First-principles data

crystal  symmetry  functional  result
rhombohedral BaCa2Zn2Ge2  R-3m  r²SCAN  absorption cross section per particle volume (C_abs/V) for a small sphere immersed in water, 400 to 700 nm 12 μm²/μm³; absorption cross section per particle volume (C_abs/V) for a small sphere immersed in water, 700 to 1350 nm 6.5 μm²/μm³
orthorhombic BiIn2SbO8  Cmmm  r²SCAN  K/G 2.30; longitudinal speed of sound 6.05 km s⁻¹; transverse elastic wave velocity v_t 3.17 km s⁻¹; average speed of sound 3.55 km s⁻¹; Θ_D 451 K; minimum phonon thermal conductivity 1.3 W m-1 K-1
orthorhombic Pt2PdAl  Fmmm  r²SCAN  density of states at the Fermi energy including spin-orbit interaction 0.55 per eV per atom
rhombohedral La2Ni3Ir  R-3m  r²SCAN  average net Bader charge per La atom 1.23 e; average net Bader charge per Ni atom -0.41 e; average net Bader charge per Ir atom -1.24 e